Computed values

formula, symmetry, case, functional, remark, result
monoclinic Ba₂BiTaO₆(010) slab, -, 9.0-Å-thick slab, SevenNet-l3i5 (machine-learned potential), -, specific surface energy 0.73 J m⁻²
Li₂GaPTe, "P4/mmm, no. 123", "substitutional Ge impurity at the P site, 1/5 substitution", MACE-MPA-0 (machine-learned potential), -, substitution energy 0.70 eV
ordered Hf₀.₅Zr₀.₅O₂, "P2₁, no. 4", "substitutional N impurity at the O site (site 2 of 4), 6.25% N doping", HSE06@PBE, -, calculated largest energy gap near the Fermi level 2.495 eV; calculated ε(lowest unoccupied) − ε(highest occupied) 2.176 eV; total spin moment m_s of the cell 1 μ_B; largest atomic spin magnetic moment 0.255 μ_B
SnSi5Ge5C, Pm, -, PBEsol, -, cell parameter a 6.659 angstrom; b-axis lattice constant 3.821 angstrom; c-axis lattice parameter 9.525 angstrom
In₅AlAs₆, "P1, no. 1", "substitutional P impurity at the As site (site 4 of 6), 1/12 substitution", MACE-MPA-0 (machine-learned potential), -, substitution energy -0.05 eV
ReAg2Cl6, R-3, "sheet, 1 layer", r²SCAN, -, largest atomic spin magnetic moment 2.478 μ_B
CrVO4-type PVO₄, "Cmcm, no. 63", -, HSEsol, not the ground state, net spin moment 0.33 Bohr magnetons per atom
Ba₂Fe₄P₃Br₃, "Amm2, no. 38", -, PET-OMat-S (machine-learned potential), -, V/N 23.8 Å³/atom
IrMn, "P4/mmm, no. 123", -, PBE, -, net spin moment 0.52 Bohr magnetons per atom
HfTi₃Si₃Ge, "Pm, no. 6", -, WC, -, "near-Fermi-level density of states (DOS, window half-width ≈ 0.4 eV) 0.389 states/eV per atom"
titanium monosilicide(110) slab, "Fm3̄m, no. 225", 10.7-Å-thick slab, rev-vdW-DF2, doubtful: it includes the strain energy of another functional's geometry, specific surface energy 2.21 J m⁻²
PbCdSnTe3, P3m1, "neutral Pb interstitial, 24-atom cell", r²SCAN, -, "near-Fermi-level density of states (DOS, window half-width ≈ 0.4 eV) 0.247 states/eV per atom"
CoCu₂, "P3̄m1, no. 164", -, PBEsol, -, formation energy 0.10 eV per atom
Hg₃Zn₂SeTe₄, "R3m, no. 160", -, MACE-MPA-0 (machine-learned potential), -, G_H 15.40 GPa; Hill Young's modulus E_H 40.79 GPa; c11 62.45 GPa; c12 29.64 GPa; c13 22.67 GPa; c33 74.30 GPa
ordered Cd₀.₅Hg₀.₅Se, "P4̄m2, no. 115", "neutral Hg-on-Cd antisite, supercell size: 32 atoms", HSE06, -, calculated largest energy gap near the Fermi level 0.668 eV; calculated ε(lowest unoccupied) − ε(highest occupied) 0.668 eV
Pt₂Si₃(0001) slab, "P6₃/mmc, no. 194", 6.1-Å-thick slab, rSCAN, -, work function 4.39 eV